Simulation summary

With DFT-LDA, we obtain for ordered MgS₀.₂₅Se₀.₇₅ (space group Pm-3m) (-0.5% [001] uniaxial strain) an energy relative to the unstrained cell of 0.213 meV/atom and a uniaxial stress, positive in tension of -0.648 GPa.

With TM, we obtain for F8 Si1 Sr2 (space group C2/m) (+3% [001] uniaxial strain) an energy relative to the unstrained cell of 3.672 meV/atom and a uniaxial stress, positive in tension of 3.223 GPa.

With SevenNet-0 (machine-learned potential), we obtain for Mg₂HfTiO₆ (magnesium hafnium titanium oxide) (space group R3) (+1.5% [0001] uniaxial strain) an energy relative to the unstrained cell of 1.541 meV/atom and a uniaxial stress, positive in tension of 2.991 GPa.

With MACE-MPA-0 (machine-learned potential), we obtain for SrPdH₆ (strontium palladium hydride) (space group R-3m) (-2.25% uniaxial deformation along [0001], cell otherwise fixed) an energy relative to the unstrained cell of 0.916 meV/atom and a uniaxial stress, positive in tension of -1.276 GPa.

With DFT (r2SCAN), we obtain for delafossite ScCuO₂ (space group R-3m) (+1% isotropic strain within the (11-20) plane) an energy relative to the unstrained cell of 2.693 meV/atom and a mean in-plane stress, positive in tension of 3.364 GPa.

With SCAN+rVV10, we obtain for ScSnSbTe4 (space group R3m) (+2% uniaxial strain along [0001]) an energy relative to the unstrained cell of 1.637 meV/atom and a uniaxial stress, positive in tension of 0.658 GPa.

With DFT (r2SCAN), we obtain for AgTlSe (space group Pnma) (-1.6% biaxial strain in the (010) plane) an energy relative to the unstrained cell of 1.815 meV/atom and a mean in-plane stress, positive in tension of -0.745 GPa.

Calculations on massicot (lead monoxide) (-1% isotropic strain within the (100) plane) with rVV10 yield an energy relative to the unstrained cell of 1.197 meV/atom and a mean in-plane stress, positive in tension of -0.980 GPa.

With MACE-MPA-0 (machine-learned potential), we obtain for Al4 N1 P2 Sb1 (space group P-4m2) (-0.8% isotropic strain within the (110) plane) an energy relative to the unstrained cell of 0.978 meV/atom and a mean in-plane stress, positive in tension of -1.024 GPa.

Calculations on chalcopyrite magnesium germanium phosphide (-2% isotropic strain within the (100) plane) with DFT (PBEsol) yield an energy relative to the unstrained cell of 5.350 meV/atom and a mean in-plane stress, positive in tension of -1.993 GPa.

With PET-OMAD-S (machine-learned potential), we obtain for zinc-blende MgSe (space group F-43m) (+1% biaxial strain in the (110) plane) an energy relative to the unstrained cell of 1.040 meV/atom and a mean in-plane stress, positive in tension of 0.635 GPa.

Calculations on As1 Ge2 P1 Ru4 Sr2 (space group Amm2) (under biaxial strain of +2% in the (100) plane, other dimensions fixed) with DFT (PBEsol) yield an energy relative to the unstrained cell of 9.698 meV/atom and a mean in-plane stress, positive in tension of 4.030 GPa.

With DFT (r2SCAN), we obtain for Ca6ZrSe8 (space group Fm-3m) (-1.5% biaxial strain in the (001) plane) an energy relative to the unstrained cell of 4.529 meV/atom and a mean in-plane stress, positive in tension of -1.842 GPa.

With DFT (PBEsol), we obtain for 2-manganese tetraphosphide (-2% isotropic strain within the (010) plane) an energy relative to the unstrained cell of 15.52 meV/atom and a mean in-plane stress, positive in tension of -9.125 GPa.

With DFT (PBEsol), we obtain for As1 Ga4 In3 P6 (space group R3m) (-3% isotropic strain within the (0001) plane) an energy relative to the unstrained cell of 21.11 meV/atom and a mean in-plane stress, positive in tension of -5.180 GPa.

With r2SCAN+D4, we obtain for K4H2ClBr (space group P2/m) (-1.5% biaxial strain in the (001) plane) an energy relative to the unstrained cell of 1.093 meV/atom and a mean in-plane stress, positive in tension of -0.424 GPa.

Calculations on Ga₃VO₇ (gallium vanadium oxide) (space group R3m) (+2% isotropic strain within the (11-20) plane) with r2SCAN+rVV10 yield an energy relative to the unstrained cell of 6.919 meV/atom and a mean in-plane stress, positive in tension of 4.734 GPa.

Calculations on delafossite silver indium oxide (+2% [11-20] uniaxial strain) with SOGGA yield an energy relative to the unstrained cell of 2.174 meV/atom and a uniaxial stress, positive in tension of 2.476 GPa.

Calculations on Cs₂RbRhF₆ (cesium rubidium rhodium fluoride) (space group R-3) (shear strain of +2.25% between the [11-20] and [0001] directions) with DFT (PBEsol) yield an energy relative to the unstrained cell of 0.643 meV/atom and a shear stress of 0.487 GPa.

With PET-OMAD-S (machine-learned potential), we obtain for Sc2InAlN4 (space group R-3m) (-0.75% biaxial strain in the (0001) plane) an energy relative to the unstrained cell of 1.765 meV/atom and a mean in-plane stress, positive in tension of -3.570 GPa.

Calculations on zinc-blende aluminum antimonide (-1% isotropic strain within the (111) plane) with PBEsol+SOC yield an energy relative to the unstrained cell of 2.199 meV/atom and a mean in-plane stress, positive in tension of -1.184 GPa.

With PET-OMat-S (machine-learned potential), we obtain for intermetallic Zr₂PdAl₃ (space group R-3m) (+1.5% [1-100] uniaxial strain) an energy relative to the unstrained cell of 2.104 meV/atom and a uniaxial stress, positive in tension of 2.570 GPa.

With DFT (PBEsol), we obtain for As1 B2 P1 (space group I-42d) (-3% [110] uniaxial strain) an energy relative to the unstrained cell of 12.77 meV/atom and a uniaxial stress, positive in tension of -11.16 GPa.

With SOGGA11, we obtain for ordered Zn₀.₅Hg₀.₅Se (space group Cm) (+2% [001] uniaxial strain) an energy relative to the unstrained cell of 1.639 meV/atom and a uniaxial stress, positive in tension of 0.999 GPa.

Calculations on YScIn₂N₄ (yttrium scandium indium nitride) (space group C2/m) (under biaxial strain of +2.4% in the (001) plane, other dimensions fixed) with DFT (r2SCAN) yield an energy relative to the unstrained cell of 18.66 meV/atom and a mean in-plane stress, positive in tension of 9.113 GPa.

With MACE-MPA-0 (machine-learned potential), we obtain for C1 Ge1 Si2 (space group Fmm2) (-2.4% uniaxial deformation along [001], cell otherwise fixed) an energy relative to the unstrained cell of 3.410 meV/atom and a uniaxial stress, positive in tension of -2.936 GPa.

Calculations on tetraarsenic triselenide (space group R-3m) (+0.75% [1-100] uniaxial strain) with BEEF-vdW yield an energy relative to the unstrained cell of 0.305 meV/atom and a uniaxial stress, positive in tension of 0.525 GPa.

With DFT (PBEsol), we obtain for wurtzite CdSe (space group P63mc) (-1.5% biaxial strain in the (0001) plane, other dimensions held) an energy relative to the unstrained cell of 5.271 meV/atom and a mean in-plane stress, positive in tension of -1.903 GPa.

With rVV10, we obtain for Ga1 In3 S1 Se1 Te2 (space group Cm) (shear strain of +4.5% between the [001] and [010] directions) an energy relative to the unstrained cell of 4.015 meV/atom and a shear stress of 0.882 GPa.

With DFT (r2SCAN), we obtain for α-beryllia (+2% isotropic strain within the (10-10) plane) an energy relative to the unstrained cell of 8.572 meV/atom and a mean in-plane stress, positive in tension of 9.728 GPa.

With r2SCAN+rVV10, we obtain for niobium arsenide (space group I4₁md) (+2% isotropic strain within the (110) plane) an energy relative to the unstrained cell of 16.42 meV/atom and a mean in-plane stress, positive in tension of 7.185 GPa.

Calculations on B1 aluminum nitride (+0.5% isotropic strain within the (001) plane) with PET-OMat-S (machine-learned potential) yield an energy relative to the unstrained cell of 0.544 meV/atom and a mean in-plane stress, positive in tension of 2.011 GPa.